Computed values

With MACE-MPA-0 (machine-learned potential), we obtain for CaNi2AlGa (space group F222) a mixing energy relative to CaNi2Ga2 and CaNi2Al2 in the I4/mmm structure of 3.818 meV atom⁻¹.